TPSS predicts that tetragonal potassium metaniobate (under +3.6% shear between [110] and [001]) has a calculated bandgap energy of 2.17 eV. PBE0@PBE predicts that WTeO<sub>6</sub> [Cmmm, No. 65] ((100) in-plane biaxial strain of +1.6%, no out-of-plane cell relaxation) has a calculated bandgap energy of 3.20 eV. WC predicts that PbSiGe<sub>6</sub> [I-4, No. 82] (biaxially strained by -2.25% in the (110) plane) has a calculated bandgap energy of 0.00 eV. HSE06 predicts that PdV<sub>2</sub>Ta<sub>6</sub> [Immm, No. 71] (+1.5% strain along [010], no Poisson relaxation) has a calculated bandgap energy of 0.00 eV. In experiments on MnF2 (phase not stated), the band gap is 9.9 eV (polymorph uncertain). HISS gives manganous fluoride [I4/mmm, No. 139] a calculated bandgap energy of 6.49 eV. MS-PBEl gives V<sub>4</sub>Ta<sub>3</sub>Hf [Cmmm, No. 65] a calculated bandgap energy of 0.00 eV. N12-SX predicts that IrPd2NiSi4 [Pm] has a calculated bandgap energy of 0.00 eV. HLE17 predicts that SnZrTiS<sub>6</sub> [R3, No. 146] has a calculated bandgap energy of 0.57 eV.